- Si(110) covered by 1 ML F (one per top Si atom), etch step (*Si)SiF3 + Cl(g) → *Si• + SiClF3(g) (Cl• breaking the last Si-Si back bond; once the site has reacted with 2 F2), 1.25 nm² cell: RPBE//r2SCAN+rVV10 (remark: r2SCAN+rVV10 missed its lab check on barriers; a barrierless path may exist; semilocal DFT tends to lower or remove radicals' barriers; without the halogen atom's spin-orbit coupling) E_TS relative to the separated reactants 0.31 eV
- α-quartz SiO2(0001) with 9.7 geminal silanols per nm², etch step (*O)SiF3 + HCl(g) + NH3(g) → *OH + NH3(g) + SiClF3(g) (HCl breaking the last Si-O back bond, with NH3 as the proton's relay; once the site has reacted with 1 HF), 1.44 nm² cell: HSE06-D3(BJ)//r2SCAN+rVV10 with a ωB97M-V cluster correction (remark: r2SCAN+rVV10 missed its lab check on barriers; a barrierless path may exist; a higher saddle may lie on the way; the saddle covers only a later part of the step) E_TS (relative to separated reactants) 0.33 eV
- amorphous SiBCN with 8% H (modelled as Si28B24N54C8H10), reaction B-C + CH3OH → B-OCH3 + H-C of one molecule with one B-C bond, at one 1.6 Å bond picked as typical, with the attacked B bonded to 2 N and 1 C, and the leaving C to 4 B at angles of 108°, 118° and 119° to the bond: r2SCAN on r2SCAN+rVV10 geometries (remark: barely checked against measurements; the glass is a bond-switching model; this glass's gap and easiest reactions may be those of defects; probably about 0.2 eV too low, to judge by coupled cluster on molecules) transition-state energy relative to the gas-phase molecule and pristine glass 1.81 eV, activation energy relative to the molecule's lowest-energy state next to the bond 2.28 eV
- Si46N32C26H28 model of a-SiCN:H at 21 at% H, reaction Si-N + H2 → Si-H + H-N of one molecule with one Si-N bond, at one 1.74 Å bond picked as typical, with the attacked Si bonded to 2 N and 2 C, and the leaving N to 3 Si at angles of 90° and 129° to the bond: PBE0-D3(BJ) on r2SCAN+rVV10 geometries (remark: barely checked against measurements; the glass is a bond-switching model; other bonds change too; this glass's gap and easiest reactions may be those of defects; probably about 0.2 eV too low, to judge by coupled cluster on molecules; the highest of 2 saddles; the attacked bond doesn't fully break) transition-state energy relative to the gas-phase molecule and pristine glass 2.30 eV, activation energy relative to the molecule's lowest-energy state next to the bond 0.95 eV
- GeSe with an amorphous structure, reaction Ge-Ge + NH3 → Ge-NH2 + H-Ge of one molecule with one Ge-Ge bond, at one 2.5 Å bond picked for a low transition state and for a low product, with the attacked Ge bonded to 3 Se and 1 Ge, and the leaving Ge to 4 Ge at angles of 82°, 107° and 112° to the bond: r2SCAN+rVV10 (remark: barely checked against measurements; a learned potential made the glass; probably about 0.2 eV too low, to judge by coupled cluster on molecules) transition-state energy relative to the gas-phase molecule and pristine glass 1.02 eV, activation energy relative to the molecule's lowest-energy state next to the bond 1.11 eV
- low-k organosilicate glass (SiCOH) with a 1:3 CH3:Si ratio (Si30C10O55H30 supercell), reaction Si-O + H2S → Si-SH + H-O of one molecule with one Si-O bond, at one 1.6 Å bond picked as typical, with the attacked Si bonded to 4 O, and the leaving O to 2 Si at an angle of 145° to the bond: r2SCAN+rVV10 (remark: barely checked against measurements; the glass is a bond-switching model; probably about 0.2 eV too low, to judge by coupled cluster on molecules) transition-state energy relative to the gas-phase molecule and pristine glass 2.44 eV, activation energy relative to the molecule's lowest-energy state next to the bond 2.77 eV
- MgAl2O4 with an amorphous structure, reaction Al-O + HF → Al-F + H-O of one molecule with one Al-O bond, at one 1.84 Å bond picked for a low transition state, with the attacked Al bonded to 5 O, and the leaving O to 2 Al and 1 Mg at angles of 94° and 141° to the bond: rev-vdW-DF2 on r2SCAN+rVV10 geometries (remark: barely checked against measurements; a learned potential made the glass; probably about 0.2 eV too low, to judge by coupled cluster on molecules; the search is unsure in glasses with a metal; the attacked bond doesn't fully break) transition-state energy relative to the gas-phase molecule and pristine glass -0.16 eV, activation energy relative to the molecule's lowest-energy state next to the bond 0.29 eV
- amorphous TiO2, reaction Ti-O + H2S → Ti-SH + H-O of one molecule with one Ti-O bond, lowest found in a search over such bonds: rev-vdW-DF2 on r2SCAN+rVV10 geometries (remark: barely checked against measurements; a learned potential made the glass; probably about 0.2 eV too low, to judge by coupled cluster on molecules; the search is unsure in glasses with a metal; the molecule may have easier ways to react; the attacked bond doesn't fully break; includes a lasting rearrangement of the glass) transition-state energy relative to the gas-phase molecule and pristine glass 0.85 eV
- Al3O3N with an amorphous structure, reaction Al-N + NH3 → Al-NH2 + H-N of one molecule with one Al-N bond, mean over 2 typical bonds: PBE0-D3(BJ) on r2SCAN+rVV10 geometries (remark: barely checked against measurements; a learned potential made the glass; probably about 0.2 eV too low, to judge by coupled cluster on molecules; the search is unsure in glasses with a metal; the molecule may have easier ways to react; at some sites the attacked bond doesn't fully break; at some sites it includes a lasting rearrangement of the glass) transition-state energy relative to the gas-phase molecule and pristine glass 3.21 eV
- GeSe2 with an amorphous structure, reaction Ge-Se + HCl → Ge-Cl + H-Se of one molecule with one Ge-Se bond, lowest found in a search over such bonds: r2SCAN on r2SCAN+rVV10 geometries (remark: barely checked against measurements; a learned potential made the glass; probably about 0.2 eV too low, to judge by coupled cluster on molecules) transition-state energy relative to the gas-phase molecule and pristine glass 0.52 eV
- TiSi2O6 with an amorphous structure, reaction Ti-O + NH3 → Ti-NH2 + H-O of one molecule with one Ti-O bond, at one 1.82 Å bond picked for a low transition state, with the attacked Ti bonded to 6 O, and the leaving O to 1 Si and 1 Ti at an angle of 140° to the bond: PBE0-D3(BJ) on r2SCAN+rVV10 geometries (remark: barely checked against measurements; a learned potential made the glass; other bonds change too; probably about 0.2 eV too low, to judge by coupled cluster on molecules; the search is unsure in glasses with a metal; the attacked bond doesn't fully break) transition-state energy relative to the gas-phase molecule and pristine glass 0.12 eV
- hydrogenated a-C containing 36 atom % H (C96H54 supercell), reaction C-C + HBr → C-Br + H-C of one molecule with one C-C bond, mean over 2 typical bonds: PBE0-D3(BJ) on r2SCAN+rVV10 geometries (remark: barely checked against measurements; the glass is a bond-switching model; probably about 0.2 eV too low, to judge by coupled cluster on molecules; many such bonds gave no path; at some sites the product is barely a minimum) transition-state energy relative to the gas-phase molecule and pristine glass 3.36 eV, activation energy relative to the molecule's lowest-energy state next to the bond 2.38 eV